SOGGA11 run on Sn2TaNbO7 in Cm (remark: doubtful: it includes the strain energy of another functional's geometry) finished: mixing enthalpy with respect to C2/m Sn2Nb2O7 and C2/m Sn2Ta2O7 = 1.687 meV atom⁻¹